Ni3Pd2Co3 (Pm) by PBE+D2 -> net moment 1.04 μB/atom
ReMoTe4 (P-6m2), at 1 gigapascals by rev-vdW-DF2 (remark: doubtful) -> net moment 0.06 μB/atom
MnBi (P63/mmc) by PBEsol -> net moment 1.67 μB/atom; vs experiment: saturation moment per atom 1.98 μB (0 K)
B20 MnSi (P2_13), +1% equibiaxial strain in (111) by PBE -> net moment 0.49 μB/atom; vs experiment: unstrained MnSi (B20, P213): saturation moment per atom 0.2 μB (spontaneous moment per Mn; helimagnetic in zero field)
Ni2PtCo3Fe2 (Pmmm) by PBEsol -> net moment 1.48 μB/atom
CoBaO2 (P3_121) by r²SCAN -> net moment 0.00 μB/atom
Ni3PtMn3Fe (P-4m2) by PBEsol -> net moment 1.75 μB/atom
Ga9Zn2MnCa2 (C222) by PBE -> net moment 0.24 μB/atom
PbAl2GaMn2 (P4mm), cell parameters taken from Mn2GaAl2Ge by PBEsol -> net moment 0.63 μB/atom
CrCdSe2 (R3m) by r²SCAN -> net moment 1.00 μB/atom
cubic spinel Rh2CuO4 by LDA -> net moment 0.03 μB/atom
Ti2WHfO8 (Cmm2) by r2SCAN+rVV10 -> net moment 0.17 μB/atom
NiMg3Ge2O8 (P-3m1) by PBE+U -> net moment 0.00 μB/atom
NbTaCrC3 (Amm2), alternating spin-up and spin-down (100) planes by PBEsol -> net moment 0.00 μB/atom
Mn2Zr Laves phase, FM by PBE -> net moment 0.29 μB/atom
CuCo (P-6m2), ε_[11-20] = -1%, uniaxial by PBEsol -> net moment 0.77 μB/atom
PbCo3MnGe3 (R3), cell parameters taken from MnCo3PbSi3 by optB88-vdW -> net moment 0.26 μB/atom
HfCoNiSi2 (I-4m2), +2.25% shear strain between [100] and [001] by PBE -> net moment 0.17 μB/atom
B2 NiMn (Pm-3m), +1.5% shear strain between [001] and [110] by LDA -> net moment 2.05 μB/atom
α-Cr2O3 by LDA -> net moment 0.00 μB/atom
Fe11LiO17 (Cm) by r²SCAN -> net moment 0.52 μB/atom
RbLaV2O7 (P4/mmm) by PBE+U -> net moment 0.00 μB/atom
Pt5Pd4Fe2Mn (Pmm2) by PBE -> net moment 1.07 μB/atom
Sn2SbVO6 (Pmm2), on the lattice of Sn2SbNbO6 by r²SCAN -> net moment 0.07 μB/atom